Calculated properties

Ge vacancy near the interface between SiO2 and relaxed Si0.25Ge0.75(001), 9.0 Å into the Si0.25Ge0.75 from interface 2, at a site bonded to 3 Ge + 1 Si / DFT-HSE06 (remark: one site in one model; a nearby site is lower; a lower state of another sort isn't counted; this method missed its lab check) / vertical charge transition level above the Si0.25Ge0.75 VBM (charge 0 → -1): 0.33 eV / reorganization energy in the final charge state, q = 0 → -1: 0.16 eV / vertical charge transition level above the Si0.25Ge0.75 VBM (charge -1 → 0): 0.04 eV / reorganization energy in the final charge state, q = -1 → 0: 0.12 eV / configuration coordinate displacement ΔQ for the 0/-1 transition: 5.5 amu^½ Å
bare β-Si3N4(0001), Zr atom (bonded to 4 N, and to 3 N of the surface) of intact adsorbed Zr(NMe2)4, coverage 0.67 per nm² / r²SCAN ΔSCF on r²SCAN+rVV10 geometries (remark: not checked against measurements; the surface is metastable, as it has a lower form; partly dissociated, with a bond stretched by over 18%; less sure for a transition metal in a compound) / Zr 3d5/2 CLS relative to Zr bonded to 4 N in gaseous TDMAZ: 1.87 eV / initial-state part of the Zr 3d5/2 shift (relative to Zr bonded to 4 N in gaseous Zr(NMe2)4): 3.21 eV / final-state (screening) part of the Zr 3d5/2 shift (relative to Zr bonded to 4 N in gaseous Zr(NMe2)4): -1.34 eV
SiF3 adsorbed on Si-terminated IrSi(011) (b < a < c) precovered with 5.1 Cl nm⁻², 1.57 nm² cell / RPBE//rev-vdW-DF2 (remark: the same calculation in rev-vdW-DF2 missed its lab check on clean surfaces) / formation energy relative to HF(g), SiH4(g) and H2(g): -3.10 eV / shift in adsorption energy vs. the clean surface (positive if weaker): 1.01 eV
O vacancy with added F near the amorphous HfO2/amorphous InGaZnO4 interface, 2.0 Å into the amorphous InGaZnO4 from interface 2 / DFT-r2SCAN (remark: one site in one model; a nearby site is lower; a lower state of another sort isn't counted; a lower structure may be missing; not checked against measurements) / E_bind of F (isolated-atom reference, positive = stable against loss of the atom), EF at the amorphous InGaZnO4 VBM: 3.16 eV / energy required to remove the F atom to a free atom, with the Fermi level at midgap of amorphous InGaZnO4: 3.92 eV / dissociation energy for release of a free F atom, EF = E_CBM of a-InGaZnO4: 4.67 eV
H-terminated Si0.5Ge0.5(100)-(2×1) (one H per dimer atom), surface Si atom (bonded to H, Si and Ge, and to Cl of the adsorbate; 0.1 Å below the adsorbate-free surface's top heavy atom) beside reacted InCl3 (inserted into a surface Ge-Si bond), coverage 0.82 per nm² / r²SCAN on r²SCAN+rVV10 geometries (remark: one random arrangement of the alloy; other products may be lower) / Bader atomic charge q(Si) in the electronic ground state: 1.21 e / Bader charge of Si with the core hole (hole charge included): 0.35 e
indium gallium zinc oxide (P2/m), O–O complex (O_i–O_i), with its cations ordered, net spin 1 μB at charge +1 and 0 μB at charge 0 / DFT-r2SCAN (remark: one charge is never the lowest (negative U); the pair isn't bound at some charges; one vibration describes it poorly; one charge would lose its carrier to a band; such values missed their lab check) / effective phonon energy at charge +1, +1/0 configuration coordinate: 21 meV / Huang–Rhys factor in charge state 0, starting from the geometry of charge state +1: 33 / effective phonon energy at charge 0, +1/0 configuration coordinate: 32 meV / emission FWHM at 0 K for electron capture in charge state +1: 0.38 eV
titanium (P63/mmc) / RPBE on rescaled r²SCAN geometries (remark: not checked against measurements) / bulk ballistic conductance per unit area along [1-210] at 300 K: 0.620 ×10¹⁵ S/m²
reaction Ti(CH3CH(CH3)O)3(CH3C(CH3)O)* → Ti(CH3CH(CH3)O)3* + CH3C(CH3)O* on Si/Ti-terminated C54-TiSi2(131) (axes a < b < c) / RPBE//rev-vdW-DF2 / energy barrier for the surface reaction from the adsorbed initial state: 0.43 eV
a 4-atom Sb cluster on bare NiAl(110), lowest heaped or upright form / r²SCAN+rVV10 / shortest Sb-Sb distance in the cluster: 2.86 Å / shortest adsorbate–Ni(surface) distance: 2.49 Å / net Bader charge of the cluster: -0.42 e / sum of the Hirshfeld spin moments of the cluster atoms: 0.0 μB / metal–support adhesion energy of the whole cluster, with the free cluster held in its adsorbed shape (positive if bound): 5.61 eV
zinc-blende GaAs (F-43m), Te on As's site next to a vacancy of As, net spin 1 μB at charge +1 and 0 μB at charge 0 / DD-r²SCAN (remark: one charge is never the lowest (negative U); such values missed their lab check) / vertical PL energy, conduction band electron captured by the defect at q = +1: 0.44 eV / vertical photoionization energy for hole emission from charge state +1: 0.91 eV
an extra Pd atom in amorphous HfO2, charge -1, Fermi level at mid-gap, mean over cells' lowest sites / PBEsol on r²SCAN geometries (remark: not checked against measurements; a learned potential made the glass; an electronic state is unsure; the glass settled further in some cells) / solution energy referenced to bulk Pd: 2.97 eV / insertion energy relative to an isolated Pd atom: -1.47 eV
a shorted capacitor of tetragonal (P4mm) PbZr0.5Ti0.5O3 (001) between TiC(001) electrodes, 16 cation planes thick, ending in (Zr,Ti)O2 below and PbO above, ordered alloy, rock-salt TiC strained to fit the film, abrupt single-domain model, polarized toward the top interface, at the interface that the polarization points away from / r²SCAN+rVV10 (remark: not checked against measurements; the electrode is strained by up to 7.7%) / area-normalised count of contacts from film oxygen to electrode titanium: 12.6 per nm² / minimum O(film)–Ti(electrode) interatomic distance d_min: 2.00 Å / mean contact distance d(O_film–Ti_electrode): 2.01 Å / area-normalised count of contacts from film zirconium to electrode carbon: 3.1 per nm² / minimum Zr(film)–C(electrode) interatomic distance d_min: 2.47 Å / mean contact distance d(Zr_film–C_electrode): 2.47 Å
interstitial H near the interface of Al2O3 on Ge(001), 0.2 Å into the Ge from interface 1, the upper (001) face of Ge against Al2O3, bonded to 1 O at charge +1, bonded to 1 Ge at charge -1 / DFT-r2SCAN (remark: one site in one model; not converged with the cell's size; its depth differs with its charge; the same calculation in HSE06 missed its lab check) / U_eff (q = 0): -1.57 eV
tungsten at the coincidence-lattice interface between Ir(111) and the N-terminated (000-1) face of wurtzite-structure AlN, substituting on the most compressed Ir site, one solute atom per 0.77 nm², matched at 4:3 surface cells, rotated by 30°, AlN strained by 1% and 1% / DFT-r2SCAN (remark: not checked against measurements; an idealized interface, with no sites tried inside the AlN) / segregation energy from substitutional solution in bulk iridium (negative when the solute is bound): -0.13 eV
decomposition of surface-bound H2O to surface-bound OH and H on Ir(111) with 7.8 coadsorbed CO per nm², 1.03 nm² cell / optB88-vdW//rev-vdW-DF2 (remark: not checked against measurements) / reaction energy E_rxn, non-interacting separate adsorbates: 0.38 eV
gas-phase oxidative addition IrCp + HI → IrHCpI / CCSD(T)//ωB97X-D3(BJ) (remark: the same calculation in ωB97M-V missed its lab check on activation energies; strong spin-orbit coupling is left out; its basis overbinds saddles with such heavy atoms, so the barrier is probably too low) / enthalpy barrier at 298 K with respect to the free reactants on the triplet potential energy surface: -116.8 kJ mol⁻¹
SiH(NMe2)3 adsorbed on bare bixbyite In2O3(111), coverage 0.56 per nm², intact / HSE06-D3//r²SCAN+rVV10 (remark: not checked against measurements; at best metastable, as a reacted form is lower in r2SCAN+rVV10) / E_slab+ads − E_slab − E_ads,free: -1.76 eV
the reaction CH3CH(CH3)OH* → CH3CH(CH2)OH* + H* on Rh(111) precovered with 9.9 F per nm², 1.01 nm² cell / rev-vdW-DF2 (remark: this method missed its lab check on clean surfaces' barriers) / energy barrier for the surface reaction from the adsorbed initial state: 0.78 eV / ETS(covered) − ETS(clean), both relative to the gas phase: -0.67 eV
pristine Pt(111), ordered monolayer of the amine C8H19N (R-NH2 → RNH2*, R = octyl), 4.28 molecules per nm², 2 per cell / BEEF-vdW on rev-vdW-DF2 geometries (remark: not checked against measurements) / per-molecule reaction energy ΔEr (from the uncoated surface and gaseous reactant, ΔEr < 0 favorable): -1.06 eV / bare-surface work function Φ0: 5.92 eV
bare Al(111) surface, reaction Ta(NMe2)5 → Ta(NMe2)4* + NMe2* (dissociative adsorption), 1.10 nm² cell / RPBE//r²SCAN+rVV10 (remark: not checked against measurements) / energy of adsorption before reaction, with negative values for bound states: 0.33 eV / energy change from the separated reactants to the product, at the best site located: 0.97 eV
1H-MoTe2 monolayer, free-standing, with one top-side Te point vacancy and one V atom / HSE06+rVV10 on r²SCAN+rVV10 geometries (remark: not checked against measurements; the top is a crossing of two electronic states; from below, a trap on the path costs more to leave; assumes that the spin changes freely; leaving the opening costs more) / through-sheet diffusion barrier from above, starting at the landing site: 1.97 eV
indium gallium oxide (amorphous, 1 In per 5 Ga), Ga atom (bonded to 4 O; 3.18 Å from the defect) at an O vacancy holding one H (charge -1; as H on metal; the missing O was bonded to 1 In and 2 Ga; nearest metals Ga at 1.4 Å, Ga at 1.6 Å, In at 2.4 Å, Ga at 2.9 Å and Ga at 3.4 Å) / LAK on r²SCAN geometries (remark: such values missed their lab check; a learned potential made the glass; metals trap two of the electrons, and in HSE06 such forms are almost never as stable as charge +1) / ⁷¹Ga quadrupole coupling constant (C_Q): -22.1 MHz
fluorinated (-111) facet of m-HfO2 carrying 18.3 F per square nanometre, reaction Hf* + 4 F* + 2 Si(CH3)3(OCH3)(g) → Hf vacancy + HfF2(OCH3)2(g) + 2 SiF(CH3)3(g) at a top Hf atom (originally bonded to 6 F; already out on the surface, 6.3 Å from its lattice site), in a rebuilt form of the surface, 1.31 nm² cell / r²SCAN+rVV10 (remark: this method missed its lab check on which materials etch; the surface has many rebuilt forms, and lower ones may exist; the surface is metastable, as it has a lower form) / overall reaction energy, normalised to the number of atoms removed: 2.31 eV
h-boron nitride (P63/mmc), vacancy–N complex (V_B–N_B), at the measured lattice, charge +1, spin 1, about C2v symmetry, nucleus: B with 3 N at 1.43 to 1.47 Å, 2.51 Å from the atom with the most spin, mean of 2 alike / PBEsol on HSE06 geometries / isotropic ¹¹B hyperfine coupling constant: -1.16 MHz / ¹¹B anisotropic hyperfine constant b (A∥ = a + 2b): -0.58 MHz / nuclear quadrupole coupling constant of ¹¹B: 3.22 MHz / net unpaired spin inside the atomic Voronoi polyhedron: 0.024 electrons